First-principles data

* OH-terminated α-Al2O3(0001) with a bridging OH density of 15.3 nm⁻², ordered monolayer of the silanetriol C11H26O4Si (O-H* + R-Si(OH)3 → O-Si(OH)2R* + H2O, R = 11-hydroxyundecyl), molecules packed at 3.41 per nm², 2 to a cell: optB88-vdW on rev-vdW-DF2 geometries (remark: not checked against measurements; the silanes aren't cross-linked) ΔE_rxn per molecule (vs uncoated surface + gas, negative if favourable) -1.71 eV
* bare Cu(111), ordered monolayer of the carboxylic acid C7HF5O2 (R-COOH → RCOO* + ½ H2, R = pentafluorophenyl), 3.64 molecules per nm², 2 per cell: r²SCAN+rVV10 on rev-vdW-DF2 geometries (remark: not checked against measurements) ΔE_rxn per molecule (vs uncoated surface + gas, negative if favourable) -1.36 eV, Φ_bare 4.93 eV
* bare Mo(110) surface, ordered monolayer of the alcohol C18H38O (R-OH → RO* + ½ H2, R = octadecyl), molecules packed at 3.58 per nm², 1 to a cell: optB88-vdW on rev-vdW-DF2 geometries (remark: not checked against measurements) ΔE_rxn per molecule (vs uncoated surface + gas, negative if favourable) -3.84 eV
* bare W(110) surface, ordered monolayer of the phosphonic acid C12H27O3P (R-PO(OH)2 → RPO3H* + ½ H2, R = dodecyl), molecules packed at 3.54 per nm², 1 to a cell: optB88-vdW on rev-vdW-DF2 geometries (remark: not checked against measurements) ΔE_rxn per molecule (vs uncoated surface + gas, negative if favourable) -4.09 eV
* clean monoclinic HfO2(-111), ordered monolayer of the thiol C10H5F17S (R-SH → RS* + H*, R = 1H,1H,2H,2H-perfluorodecyl, H* on a surface anion), molecules packed at 2.29 per nm², 1 to a cell: optB88-vdW on rev-vdW-DF2 geometries (remark: not checked against measurements) ΔE_rxn per molecule (vs uncoated surface + gas, negative if favourable) -2.62 eV
* bare anatase TiO2(101), ordered monolayer of the phosphonic acid C8H19O3P (R-PO(OH)2 → RPO3H* + H*, R = octyl, H* on a surface anion), 5.17 molecules per nm², 2 per cell: r²SCAN+rVV10 on rev-vdW-DF2 geometries (remark: not checked against measurements; protons moved, so the layer isn't quite the equation's product) ΔE_rxn per molecule (vs uncoated surface + gas, negative if favourable) -2.68 eV
* bare Au(111), ordered monolayer of the thiol C6HF5S (R-SH → RS* + ½ H2, R = pentafluorophenyl), 3.43 molecules per nm², 2 per cell: r²SCAN+rVV10 on rev-vdW-DF2 geometries (remark: not checked against measurements; without the metal adatoms that real thiolates bind; without the herringbone reconstruction) ΔE_rxn per molecule (vs uncoated surface + gas, negative if favourable) -1.01 eV
* clean TiN(100) surface, ordered monolayer of the amine C18H39N (R-NH2 → RNH2*, R = octadecyl), molecules packed at 4.48 per nm², 2 to a cell: BEEF-vdW on rev-vdW-DF2 geometries (remark: not checked against measurements) ΔE_rxn per molecule (vs uncoated surface + gas, negative if favourable) -1.74 eV, Φ_bare 3.14 eV